DFT results

W3Re [P4/mmm, No. 123]; r2SCAN; mean density of states in a window of roughly ±0.2 eV centred on E_F: 0.596 states/eV per atom; avg. Fermi velocity v_F: 5.748 10⁵ m/s
TiTaNb2Co4 [Amm2, No. 38], +1.6% uniaxial strain along [001]; PBEsol; mean density of states in a window of roughly ±0.2 eV centred on E_F: 0.938 states/eV per atom; E(ε) − E(0): 1.563 meV per atom; uniaxial tensile stress (negative in compression): 2.368 GPa
CoPdGe2 [Pmn2_1, No. 31]; PBEsol; mean density of states in a window of roughly ±0.2 eV centred on E_F: 0.370 states/eV per atom
B2 TiPd [Pm-3m, No. 221]; LDA; mean density of states in a window of roughly ±0.2 eV centred on E_F: 1.549 states/eV per atom; avg. Fermi velocity v_F: 3.590 10⁵ m/s